Calculated properties

When TmCrO4 (I41/amd) is calculated with HSE06 (remark: 4f moments left out), the site magnetic moment (max.) is 0.77 Bohr magnetons, the J<sub>s</sub> is 0.15 T and the E(lowest non-FM order) − E(FM) is 1 meV per magnetic atom.

We ran r2SCAN on the (101) face of SnLi<sub>2</sub>SiS<sub>4</sub> (I-42m, No. 121) and found that its ionization potential is 5.41 eV.

We ran r2SCAN on the neutral Ga vacancy (VGa) in Ga<sub>2</sub>Si<sub>2</sub>O<sub>7</sub> (C2/c, No. 15) (Ga-rich limit) and found that its energy of formation is 10.81 eV.

When Cu8Al7ZrO16 (R-3m) is calculated with B3LYP, the calculated bandgap energy is 0.00 eV.

When the (40-1) face of Au<sub>4</sub>Ba<sub>3</sub>Sb<sub>4</sub> (C2/m, No. 12) is calculated with r²SCAN+rVV10, the surface formation energy is 0.66 J/m².

When PbSn2As2 (R-3m) is calculated with r²SCAN+rVV10, the enthalpy of formation is -0.10 eV/atom.

When BaCu2SnS4 (P3121) is calculated with r2SCAN, the splitting between the lowest and next conduction bands at the conduction band minimum is 0.94 eV, the closest approach in energy of the top valence band to the next lower band around the VBM is 0.00 eV, the minimum eigenvalue of the hole effective-mass tensor is 0.90 mₑ, the largest principal effective mass of holes is 3.40 mₑ, the absolute VBM offset between spin channels is 0.00 eV and the vertical energy spacing from the valence band edge to the next band below is 0.04 eV.

When the (102) face of BaSe<sub>2</sub>S (P-42<sub>1</sub>m, No. 113) is calculated with r2SCAN, the surface formation energy is 0.36 J/m².

We ran r2SCAN on TaMo8 (I4/mmm) and found that its adsorption energy E<sub>ads</sub> of F at the r2SCAN level is -1.84 eV.

We ran r2SCAN on Nb<sub>24</sub>Cu<sub>5</sub>S<sub>40</sub> (Cm, No. 8) and found that its calculated bandgap energy is 0.00 eV.

Experimentally, ZnCu2SiSe4 (Pmn21) has a band gap of 2.2 eV (wurtz-stannite, 300 K, indirect). When wurtzite-stannite ZnCu<sub>2</sub>SiSe<sub>4</sub> is calculated with DD-r²SCANH with spin-orbit coupling, the calculated bandgap energy is 1.72 eV.

When the (010) surface of Sc4Bi3Te (Cmmm) is calculated with r2SCAN, the surface formation energy is 0.49 J/m².

When Pt<sub>4</sub>Cu<sub>4</sub>La<sub>16</sub>CaBa<sub>7</sub>O<sub>40</sub> (P1, No. 1) is calculated with r²SCAN+U, the enthalpy of formation is -2.96 eV/atom.

When Li3GdP2 (P-3m1) (U: 5, valence: 3) is calculated with r²SCAN+U, with Gd³⁺ and U = 5 eV, the r2SCAN+U band gap including 4f electrons is 0.17 eV.

We ran r2SCAN on arsenopyrite-type RuSbTe and found that its net spin moment is 0.00 Bohr magnetons per atom.

We ran r2SCAN on the (110) face of Zn<sub>3</sub>MgO<sub>4</sub> (Pmn2<sub>1</sub>, No. 31) and found that its surface formation energy is 1.19 J/m².